Relaxed structures from a DFT study of Sb on Mg's site in MgZn3Se4 (P-43m)

They can include metastable forms and reference structures, such as a clean host or a free molecule. Learned potentials proposed many of the starting structures, and made any amorphous part.

A periodic cell (Mg5SbSe24Zn18, charge -1), relaxed in DD-RSH-CAM with forces of up to 0.14 eV/Å left:
48
Lattice="-5.7376 -5.7376 5.7376 -5.7376 5.7376 5.7376 -5.7376 0 -11.4751" pbc="T T T"
Zn -8.555 0.048 -8.568
Se -9.871 4.083 -7.331
Se -9.967 -1.384 -7.157
Se -7.125 1.494 -7.203
Mg -11.47 0.039 -5.734
Mg -5.646 0.104 -5.701
Zn -8.517 2.85 -5.681
Zn -8.606 -2.825 -5.644
Se -7.138 -1.378 -4.295
Se -9.995 1.475 -4.267
Se -9.967 -4.199 -4.227
Se -12.888 -1.392 -4.232
Se -13.071 4.083 -4.135
Zn -5.789 -2.883 -2.902
Zn -11.371 -2.822 -2.856
Zn -8.568 0.016 -2.866
Zn -14.298 0.04 -2.821
Zn -11.418 2.848 -2.797
Zn -2.328 -0.601 -2.332
Se -7.169 1.526 -1.524
Se -10.004 4.322 -1.452
Se -7.224 -4.206 -1.416
Se -4.353 -1.565 -1.413
Se -9.994 -1.367 -1.42
Se -12.938 1.499 -1.395
Mg -5.718 0.072 -0.09
Zn -8.639 2.838 -0.053
Mg -11.493 0.018 0.033
Zn -8.67 -2.841 0.074
Se -7.178 -1.333 1.385
Se -4.176 1.418 1.373
Se -7.153 4.168 1.374
Se -9.923 -4.307 1.527
Se -12.939 -1.412 1.502
Se -10.022 1.477 1.462
Zn -11.383 -2.854 2.786
Zn -5.689 2.757 2.765
Zn -5.706 -2.681 2.854
Zn -8.6 0.012 2.872
Zn -14.357 0.1 2.88
Se -7.47 -3.868 3.994
Se -10.088 -1.341 4.289
Se -7.195 1.477 4.278
Sb -6.204 5.441 5.265
Zn -8.618 -2.689 5.762
Mg -11.547 0.067 5.767
Zn -8.709 2.755 5.785
Se -10.093 1.417 7.308

A periodic cell (Mg5SbSe24Zn18, charge -2, net moment 1 μB), relaxed in DD-RSH-CAM with forces of up to 0.12 eV/Å left:
48
Lattice="-5.7376 -5.7376 5.7376 -5.7376 5.7376 5.7376 -5.7376 0 -11.4751" pbc="T T T"
Zn -8.414 -0.051 -8.666
Se -9.888 -1.362 -7.152
Se -7.094 1.428 -7.198
Se -9.994 4.138 -7.107
Mg -11.463 -0.002 -5.725
Mg -5.639 0.026 -5.7
Zn -8.542 2.79 -5.73
Zn -8.629 -2.91 -5.639
Se -7.141 -1.458 -4.288
Se -12.843 4.141 -4.259
Se -9.981 -4.323 -4.235
Se -12.886 -1.372 -4.154
Se -9.973 1.409 -4.244
Se -4.189 1.389 -4.209
Zn -11.368 -2.902 -2.874
Zn -8.556 -0.045 -2.866
Zn -11.465 2.788 -2.821
Zn -14.405 -0.06 -2.689
Zn -2.413 -0.618 -2.415
Se -7.146 1.486 -1.56
Se -7.273 -4.241 -1.403
Se -4.354 -1.666 -1.379
Se -10.002 -1.423 -1.426
Se -12.95 1.442 -1.378
Se -10.002 4.232 -1.44
Mg -5.612 0.119 -0.137
Zn -8.604 2.775 -0.058
Mg -11.496 -0.025 0.034
Zn -8.656 -2.838 0.098
Se -7.154 -1.236 1.287
Se -4.112 1.433 1.401
Se -7.115 4.072 1.38
Se -12.934 -1.477 1.485
Se -10.023 1.44 1.457
Zn -11.362 -2.847 2.804
Zn -5.644 -2.56 2.817
Zn -14.359 0.007 2.892
Zn -8.591 -0.008 2.883
Zn -11.534 2.79 2.865
Zn -5.588 2.767 2.869
Se -7.683 -3.362 3.774
Se -10.185 -1.246 4.316
Se -7.183 1.449 4.288
Sb -6.485 -5.344 5.001
Zn -8.648 -2.572 5.818
Mg -11.6 0.119 5.863
Zn -8.599 2.767 5.882
Se -10.066 1.436 7.361

A periodic cell (Mg5SbSe24Zn18, charge -3), relaxed in DD-RSH-CAM with forces of up to 0.10 eV/Å left:
48
Lattice="-5.7376 -5.7376 5.7376 -5.7376 5.7376 5.7376 -5.7376 0 -11.4751" pbc="T T T"
Zn -8.28 0.045 -8.742
Se -9.544 -1.348 -7.193
Se -7.015 1.457 -7.162
Se -10.149 4.274 -6.958
Zn -8.683 2.733 -5.825
Mg -5.601 -0.032 -5.689
Zn -8.505 -2.939 -5.639
Se -10.073 1.243 -4.386
Se -9.999 -4.331 -4.327
Se -7.058 -1.495 -4.21
Se -13.02 -1.468 -4.033
Zn -11.47 2.765 -2.996
Zn -11.356 -2.897 -2.915
Zn -8.587 -0.037 -2.914
Zn -14.444 -0.1 -2.588
Zn -2.766 0.016 -2.597
Se -7.203 1.492 -1.557
Se -9.962 -1.472 -1.458
Se -10.006 4.165 -1.475
Se -4.264 -1.646 -1.414
Se -12.87 1.424 -1.423
Mg -5.529 0.17 -0.214
Zn -8.537 -2.879 -0.02
Mg -11.459 -0.069 0.007
Zn -8.611 2.766 0.05
Se -7.101 -1.257 1.067
Se -12.981 -1.527 1.395
Se -9.899 -4.267 1.543
Se -9.969 1.29 1.525
Se -7.282 4.177 1.562
Se -4.44 1.361 1.733
Zn -5.278 -2.385 2.531
Zn -11.471 -2.813 2.834
Zn -14.398 -0.037 2.812
Zn -11.427 2.721 2.917
Zn -8.513 -0.322 2.971
Zn -5.797 2.877 3.104
Se -7.045 -2.345 4.068
Se -12.958 1.355 4.287
Se -10.204 -1.504 4.449
Se -7.242 1.313 4.366
Sb -7.009 -4.782 5.038
Mg -5.85 -0.468 5.568
Mg -11.605 -0.034 5.891
Zn -8.567 2.731 5.856
Zn -8.723 -3.015 6.046
Se -7.062 4.227 7.051
Se -10.03 1.36 7.311

A periodic cell (Mg5SbSe24Zn18, charge -3), relaxed in HSE06 with forces of up to 0.13 eV/Å left:
48
Lattice="-5.7376 -5.7376 5.7376 -5.7376 5.7376 5.7376 -5.7376 0 -11.4751" pbc="T T T"
Zn -8.28 0.027 -8.726
Se -9.547 -1.357 -7.187
Se -7.024 1.464 -7.171
Se -10.154 4.279 -6.958
Zn -8.684 2.744 -5.829
Mg -5.6 -0.028 -5.691
Zn -8.506 -2.944 -5.637
Se -10.065 1.263 -4.376
Se -10.014 -4.332 -4.34
Se -7.064 -1.499 -4.209
Se -13.025 -1.481 -4.036
Zn -11.479 2.771 -2.993
Zn -11.356 -2.898 -2.917
Zn -8.583 -0.035 -2.916
Zn -14.437 -0.113 -2.59
Zn -2.772 0.01 -2.601
Se -7.204 1.492 -1.554
Se -9.958 -1.471 -1.468
Se -10.001 4.165 -1.487
Se -4.26 -1.657 -1.418
Se -12.879 1.423 -1.428
Mg -5.519 0.17 -0.211
Zn -8.54 -2.878 -0.027
Mg -11.457 -0.067 0.014
Zn -8.61 2.773 0.047
Se -7.109 -1.261 1.069
Se -12.992 -1.526 1.406
Se -9.895 -4.258 1.547
Se -9.958 1.301 1.527
Se -7.281 4.171 1.57
Se -4.426 1.357 1.745
Zn -5.28 -2.414 2.544
Zn -11.478 -2.816 2.832
Zn -14.407 -0.026 2.806
Zn -11.426 2.721 2.913
Zn -8.497 -0.322 2.98
Zn -5.79 2.873 3.104
Se -7.034 -2.351 4.077
Se -12.962 1.362 4.28
Se -10.197 -1.508 4.431
Se -7.247 1.333 4.369
Sb -7.031 -4.777 5.019
Mg -5.845 -0.452 5.578
Mg -11.602 -0.035 5.888
Zn -8.568 2.74 5.867
Zn -8.725 -3.033 6.047
Se -7.055 4.237 7.044
Se -10.018 1.357 7.314

A periodic cell (Mg5SbSe24Zn18, atomic moments summing to 0.5 μB), relaxed in r2SCAN with forces of up to 0.12 eV/Å left:
48
Lattice="-5.7376 -5.7376 5.7376 -5.7376 5.7376 5.7376 -5.7376 0 -11.4751" pbc="T T T"
Se -7.351 -1.641 -9.753
Zn -8.635 0.065 -8.515
Se -9.997 -1.449 -7.16
Se -7.147 1.464 -7.188
Zn -8.64 -2.897 -5.662
Mg -11.464 0.037 -5.716
Mg -5.732 -0.029 -5.726
Zn -8.495 2.826 -5.654
Se -10.052 -4.315 -4.298
Se -7.203 -1.467 -4.252
Se -12.9 -1.439 -4.25
Se -9.979 1.481 -4.236
Zn -11.411 -2.892 -2.89
Zn -2.919 0.035 -2.885
Zn -14.253 0.063 -2.864
Zn -5.739 -2.864 -2.848
Zn -8.585 -0.007 -2.846
Zn -11.395 2.835 -2.756
Se -15.511 -1.629 -1.582
Se -4.251 -1.471 -1.453
Se -10.009 -1.448 -1.46
Se -7.202 1.492 -1.46
Se -7.223 -4.234 -1.448
Se -12.924 1.481 -1.395
Se -9.958 4.286 -1.435
Zn -8.621 -2.838 0.013
Mg -11.461 -0.004 0.037
Mg -5.728 0.015 -0.029
Zn -8.589 2.87 0.033
Se -10.051 -4.237 1.448
Se -7.211 -1.404 1.445
Se -4.252 1.454 1.448
Se -12.926 -1.439 1.521
Se -10.001 1.484 1.492
Se -7.211 4.285 1.509
Zn -5.698 -2.757 2.835
Zn -11.467 -2.843 2.899
Zn -8.604 0.014 2.891
Zn -14.368 0.064 2.856
Zn -5.725 2.851 2.851
Se -7.381 -3.999 4.117
Se -10.048 -1.397 4.298
Se -7.199 1.49 4.288
Sb -6.182 5.316 5.32
Zn -8.653 -2.753 5.801
Mg -11.529 0.035 5.767
Zn -8.642 2.827 5.771
Se -10.037 1.451 7.257
